DFT results

## NbVN<sub>2</sub> in Pmc2<sub>1</sub>
SevenNet-0 (machine-learned potential) results
shear modulus (Hill average): 104.5 GPa
Young's modulus (Hill average): 280.9 GPa
Poisson's ratio (Hill average): 0.344
longitudinal speed of sound in a polycrystal: 7.904 km/s
transverse speed of sound in a polycrystal: 3.851 km/s
elastic Debye temperature: 595.3 K

## CdInNO in Pmc2<sub>1</sub>
HISS+SOC results
volume: 15.6 Å³ per atom

## Sc<sub>2</sub>SnS<sub>4</sub> in C2/m
SOGGA results
remark: doubtful: the gap is so narrow that the bands may be crossed or inverted
calculated band gap: 0.06 eV

## V<sub>5</sub>Ge in Cmmm
PBEsol results
remark: without LO-TO splitting
highest zone-center phonon frequency: 328 cm⁻¹

## TaNb<sub>5</sub>In<sub>2</sub> in I4/mmm
HSE06 results
bulk modulus: 155 GPa

## Al4GeAs2Se in I-42m
PBEsol results
shear modulus (Hill average): 35.07 GPa
Young's modulus (Hill average): 89.36 GPa
elastic constant C11: 96.51 GPa
elastic constant C12: 51.42 GPa
elastic constant C13: 49.48 GPa
elastic constant C33: 99.15 GPa

## ScBiSb<sub>2</sub>Se<sub>2</sub>Te<sub>4</sub> in Pm
SevenNet-0+D3(BJ) (machine-learned potential) results
formation energy: -0.53 eV per atom

## ZrPt<sub>2</sub>S<sub>2</sub>Se<sub>4</sub> in P3m1
r²SCAN+D3(BJ) results
density: 7.277 g/cm³
mean distance to the nearest neighbour: 2.517 Å
lattice constant a: 3.688 Å
lattice constant c: 16.69 Å
mean distance from the Zr site to its 6 nearest neighbours: 2.618 Å

## MgHfCoGa in F-43m
r2SCAN results
remark: doubtful: a missing or small moment may come from starting with too little spin, or none
density of states within about 0.2 eV of the Fermi level: 0.564 states/eV per atom
mean Fermi velocity: 2.912 10⁵ m/s

## CdZn<sub>3</sub>Te<sub>2</sub>Se<sub>2</sub> in Amm2
DD-r²SCANH+SOC results
calculated band gap: 1.69 eV

## LiBaP in P-6m2
PBEsol results
volume: 24.4 Å³ per atom

## Ni<sub>2</sub>Al in Cmc2<sub>1</sub>
r²SCAN-L results
density of states within about 0.2 eV of the Fermi level: 0.751 states/eV per atom